beta-gallia [C2/m], pair made of Fe at the Ga position and H in an interstitial position, on the Ga site with 6 O neighbours at a mean 2.00 Å, net spin 5 μB at charge +1 and 4 μB at charge 0, in a metastable form at charge +1 | HISS (remark: such values missed their lab check) | relaxation energy in charge state +1, from the equilibrium geometry of charge state 0: 1.11 eV | S (q = +1, from the q = 0 geometry): 21 | effective phonon energy at charge +1, +1/0 configuration coordinate: 47 meV | relaxation energy in charge state 0, from the equilibrium geometry of charge state +1: 1.08 eV | S (q = 0, from the q = +1 geometry): 22 | effective phonon energy at charge 0, +1/0 configuration coordinate: 43 meV